Crystal  Space group  Functional  Magnetic moment per atom [μB per atom]
CsNbB$_{2}$O$_{6}$  No. 31  r2SCAN+rVV10  0.00
TiAl$_{2}$  No. 139  DFT-r2SCAN  0.00
Ba$_{2}$OTe  No. 129  DFT-r2SCAN  0.00
cubic perovskite CsGeI$_{3}$  -  r2SCAN+rVV10  0.00
Mg$_{9}$Se$_{8}$I$_{2}$  No. 115  r2SCAN+rVV10  0.00
RbCu$_{2}$Si  No. 166  DFT-r2SCAN  0.00
ZrFeP  No. 62  DFT-r2SCAN  0.00
Sc2NS  R-3m  DFT-PBEsol  0.00
Pb$_{2}$GeF$_{6}$  No. 157  DFT-r2SCAN  0.00
BeZnSn$_{2}$As$_{4}$  No. 82  DFT-r2SCAN  0.00
Y$_{2}$Ge$_{2}$NH  No. 160  DFT-r2SCAN  0.00
Zr$_{3}$AlC$_{2}$ MAX phase  -  DFT-r2SCAN  0.00
Ba2Tl3Al  P3m1  DFT-r2SCAN  0.00
Th3SiC  Cmcm  DFT-r2SCAN  0.00
Ta$_{2}$RuB$_{2}$  No. 127  DFT-r2SCAN  0.00
Y$_{4}$B$_{5}$C$_{4}$  No. 71  DFT-r2SCAN  0.00